DFT (PBEsol) gives ZrCd3 [I4/mmm, no. 139] a density of states N(E) averaged over approximately EF ± 0.2 eV of 0.453 states/eV per atom.

DFT (PBEsol) predicts that YGaO3 [I4/mcm, no. 140] has a CBM effective mass of 0.80 mₑ.

DFT (PBEsol) predicts that CrMoCN [P3m1, no. 156] (under biaxial strain of +2% in the (0001) plane) has a Fermi-level density of states of 0.720 states/eV per atom, a mean Fermi velocity ⟨vF⟩ of 2.206 10⁵ m/s, a spin polarization near the Fermi level of 46.29 %, a maximum local spin moment of 0.784 Bohr magnetons, an energy relative to the unstrained structure of 4.748 meV atom⁻¹ and a mean in-plane stress (negative in compression) of 3.277 GPa.

Stillinger-Weber (force field) predicts that Cd2HgSSe2 [I-4m2, no. 119] has a lowest zone-centre optic mode frequency (negative when imaginary) of 68.55 cm⁻¹.

r2SCAN meta-GGA gives Sn6C5Ge [Pmm2, no. 25] an atomic volume of 18 Å³/atom.

r2SCAN meta-GGA gives Mn2Fe3Ni7 [Fmmm, no. 69] a density of states N(E) averaged over approximately EF ± 0.4 eV of 0.641 states/eV per atom, a spin polarization near the Fermi level of -51.51 % and a maximum local spin moment of 3.368 Bohr magnetons.

DFT (PBEsol) predicts that SnSi5 [I-4m2] (-3.6% uniaxial strain along [100], other dimensions held) has an energy relative to the unstrained structure of 14.60 meV atom⁻¹ and a uniaxial stress σ (positive in tension) of -5.691 GPa.

DFT (PBE) predicts that In2GaAlO4 [P-3m1, no. 164] (remark: doubtful) has a second-order elastic constant C44 of 45.58 GPa, a ν_VRH of 0.266, an aggregate compressional wave velocity VP of 6.099 km s⁻¹, a polycrystalline shear wave velocity of 3.443 km s⁻¹ and an elastic Debye temperature θD of 488.4 K.

MACE-MPA-0 (machine-learned potential) predicts that K2TeCl6 [Fm-3m, no. 225] has an aggregate compressional wave velocity VP of 2.349 km s⁻¹, a polycrystalline shear wave velocity of 1.190 km s⁻¹ and an elastic Debye temperature θD of 125.9 K.

MACE-MPA-0+D3(BJ) (machine-learned potential) gives In8Te2Se5S [Pm, no. 6] a K0 of 28 GPa.

B3LYP predicts that Pb4SSe3 [Pmm2, no. 25] has a calculated minimum direct energy gap of 1.440 eV.

PET-OMat-S (machine-learned potential) gives HfPd5 [F-43m] (at 10 GPa) an atomic volume of 16 Å³/atom.